Simulation summary

crystal & case & method & remark & transition level above valence band of amorphous Al2O3 (+1/0) [eV] \\
\hline
O-vacancy complex with 2 N in place of 2 neighboring O, near the interface between amorphous Al$_2$O$_3$ and the amorphous SiO$_2$ beneath it & distance from interface 1 into the amorphous Al$_2$O$_3$: 1.2 Å & TASK & one site in one model; the glass itself may hold the carrier; includes a wider rearrangement of the stack; the same calculation in HSE06 missed its lab check & 0.03 \\